At the r²SCAN level, a neutral Ru vacancy in LiSr3Ru2O9 (P-3) (45-atom cell) shows a mean outward displacement of first-shell atoms from the defect site of 0.204 angstrom and a displacement d_max of the most displaced host atom of 0.400 angstrom.
At the r²SCAN level, a neutral Cr-on-As antisite (next to 3 Cr and 6 Ti) in TiCrAs (P-62m) (cell size N_atoms = 27) shows a mean outward displacement of first-shell atoms from the defect site of -0.027 angstrom and a displacement d_max of the most displaced host atom of 0.215 angstrom.
At the GGA-PBEsol level, a neutral O-site vacancy (next to 1 Hf and 1 Sc) in Ba3ScHf2O9 (P-3m1) (cell size N_atoms = 30) shows a mean outward displacement of first-shell atoms from the defect site of 0.195 angstrom and a displacement d_max of the most displaced host atom of 0.307 angstrom.
At the r²SCAN level, a neutral Ag-site vacancy (site 1 of 2) in Pt13Ag3 (P-6m2) (cell size N_atoms = 48) shows a mean outward displacement of first-shell atoms from the defect site of -0.079 angstrom and a displacement d_max of the most displaced host atom of 0.088 angstrom.
According to HSE, a neutral Sb-on-As antisite (site 3 of 4) in Al3As2Sb (Pm) (cell size N_atoms = 48) has a mean outward displacement of first-shell atoms from the defect site of 0.140 angstrom and a displacement d_max of the most displaced host atom of 0.147 angstrom.
At the r²SCAN level, a neutral Ti vacancy in Ti3Si (Pm-3n) (32-atom cell) shows a mean outward displacement of first-shell atoms from the defect site of -0.010 angstrom and a displacement d_max of the most displaced host atom of 0.350 angstrom.
At the r²SCAN level, a neutral Al-on-Mg antisite in Mg2Pt4AlSi3 (P-4m2) (cell size N_atoms = 40) shows a mean outward displacement of first-shell atoms from the defect site of -0.006 angstrom and a displacement d_max of the most displaced host atom of 0.124 angstrom.
At the r²SCAN level, a neutral Ge-on-N antisite (next to 3 Ge and 1 Si) in SnGe4SiN8 (F-43m) (cell size N_atoms = 28) shows a mean outward displacement of first-shell atoms from the defect site of 0.215 angstrom and a displacement d_max of the most displaced host atom of 0.433 angstrom.
At the r²SCAN level, a neutral Mn-site vacancy (site 3 of 4) in Mn7InN2 (P4/mmm) (cell size N_atoms = 40) shows a mean outward displacement of first-shell atoms from the defect site of 0.026 angstrom and a displacement d_max of the most displaced host atom of 0.066 angstrom.
At the r²SCAN level, a neutral Ti vacancy (site 3 of 4) in Ti4WAl2C3 (R3m) (40-atom cell) shows a mean outward displacement of first-shell atoms from the defect site of 0.080 angstrom and a displacement d_max of the most displaced host atom of 0.080 angstrom.
According to r²SCAN, a neutral Zn-site vacancy in La2NiZnO6 (C2/m) (cell size N_atoms = 40) has a mean outward displacement of first-shell atoms from the defect site of 0.037 angstrom and a displacement d_max of the most displaced host atom of 0.134 angstrom.
At the r²SCAN level, a neutral Si-on-Ni antisite in Hf2TiNi4Si4 (Immm) (33-atom cell) shows a mean outward displacement of first-shell atoms from the defect site of 0.022 angstrom and a displacement d_max of the most displaced host atom of 0.139 angstrom.
At the r²SCAN level, a neutral C-site vacancy (next to 3 Hf and 3 Ta) in Hf3Ta4NbC8 (P2/m) (cell size N_atoms = 32) shows a mean outward displacement of first-shell atoms from the defect site of 0.079 angstrom and a displacement d_max of the most displaced host atom of 0.101 angstrom.
At the r²SCAN level, a neutral Zr-site vacancy in Zr2Ru3In (P4/mmm) (cell size N_atoms = 24) shows a mean outward displacement of first-shell atoms from the defect site of -0.017 angstrom and a displacement d_max of the most displaced host atom of 0.133 angstrom.
According to r²SCAN, a neutral Ti-on-Sc antisite in ScTiPd2 (P4/mmm) (cell size N_atoms = 32) has a mean outward displacement of first-shell atoms from the defect site of -0.070 angstrom and a displacement d_max of the most displaced host atom of 0.133 angstrom.
According to r²SCAN, a neutral Si-site vacancy (4-fold site) in La2Ir4CuSi3 (P-4m2) (cell size N_atoms = 30) has a mean outward displacement of first-shell atoms from the defect site of 0.174 angstrom and a displacement d_max of the most displaced host atom of 0.175 angstrom.
According to r²SCAN, a neutral Cu vacancy (site 1 of 3) in AuCu5 (Cmmm) (36-atom cell) has a mean outward displacement of first-shell atoms from the defect site of -0.025 angstrom and a displacement d_max of the most displaced host atom of 0.106 angstrom.
According to r²SCAN, a neutral Ti vacancy in TiNb2Pt (P42/mmc) (32-atom cell) has a mean outward displacement of first-shell atoms from the defect site of -0.026 angstrom and a displacement d_max of the most displaced host atom of 0.243 angstrom.
At the r²SCAN+rVV10 level, a neutral Br-site vacancy (2-fold site) in tin(II) bromide (SnBr2) (Pnma) (cell size N_atoms = 24) shows a mean outward displacement of first-shell atoms from the defect site of -0.237 angstrom and a displacement d_max of the most displaced host atom of 0.257 angstrom.
At the r²SCAN level, a neutral Ta-site vacancy (next to 2 Ir and 6 Mo) in Ta4Mo3Ir (Pmmm) (cell size N_atoms = 32) shows a mean outward displacement of first-shell atoms from the defect site of -0.016 angstrom and a displacement d_max of the most displaced host atom of 0.071 angstrom.
At the r²SCAN level, a neutral Cu-site vacancy (4-fold site) in Cu5ZnO8 (F-43m) (cell size N_atoms = 28) shows a mean outward displacement of first-shell atoms from the defect site of 0.102 angstrom and a displacement d_max of the most displaced host atom of 0.102 angstrom.
At the r²SCAN level, a neutral Ir-on-Co antisite (site 2 of 2) in Mn2IrCo2PtGa2 (P-4m2) (cell size N_atoms = 32) shows a mean outward displacement of first-shell atoms from the defect site of 0.040 angstrom and a displacement d_max of the most displaced host atom of 0.043 angstrom.
At the r²SCAN level, a neutral Cu-on-Ti antisite in HfTiCu2Ge4 (P4mm) (32-atom cell) shows a mean outward displacement of first-shell atoms from the defect site of -0.001 angstrom and a displacement d_max of the most displaced host atom of 0.044 angstrom.
At the r²SCAN level, a neutral Se-site vacancy (site 1 of 2) in Zn4SSe2Te (I-4) (cell size N_atoms = 32) shows a mean outward displacement of first-shell atoms from the defect site of -0.317 angstrom and a displacement d_max of the most displaced host atom of 0.317 angstrom.
At the r²SCAN level, a neutral Au-site vacancy in AuGa2Se4 (P-42m) (cell size N_atoms = 28) shows a mean outward displacement of first-shell atoms from the defect site of -0.467 angstrom and a displacement d_max of the most displaced host atom of 0.908 angstrom.
At the r²SCAN level, a neutral Nb-site vacancy (site 7 of 7) in Nb13W3 (Amm2) (cell size N_atoms = 32) shows a mean outward displacement of first-shell atoms from the defect site of -0.100 angstrom and a displacement d_max of the most displaced host atom of 0.127 angstrom.
At the r²SCAN level, a neutral Cr-site vacancy (site 1 of 3) in V3Cr5 (Cmmm) (cell size N_atoms = 32) shows a mean outward displacement of first-shell atoms from the defect site of -0.024 angstrom and a displacement d_max of the most displaced host atom of 0.025 angstrom.
At the GGA-PBEsol level, a neutral Zr-site vacancy in ordered Hf0.5Zr0.5 (P-6m2) (36-atom supercell at +3% (0001) epitaxial strain) shows a mean outward displacement of first-shell atoms from the defect site of -0.032 angstrom and a displacement d_max of the most displaced host atom of 0.053 angstrom.
According to r²SCAN, a neutral Ge vacancy in ScNbGe (I4/mmm) (30-atom cell) has a mean outward displacement of first-shell atoms from the defect site of 0.038 angstrom and a displacement d_max of the most displaced host atom of 0.080 angstrom.
At the r²SCAN level, a neutral Al-site vacancy in KNaAl2Si2 (P4mm) (cell size N_atoms = 48) shows a mean outward displacement of first-shell atoms from the defect site of 0.090 angstrom and a displacement d_max of the most displaced host atom of 0.234 angstrom.
At the r²SCAN level, a neutral In vacancy in YInSe3 (R-3) (30-atom cell) shows a mean outward displacement of first-shell atoms from the defect site of 0.034 angstrom and a displacement d_max of the most displaced host atom of 0.171 angstrom.
At the r²SCAN level, a neutral Pd-site vacancy in Y3Pd2Si3 (P21/m) (cell size N_atoms = 32) shows a mean outward displacement of first-shell atoms from the defect site of 0.057 angstrom and a displacement d_max of the most displaced host atom of 0.168 angstrom.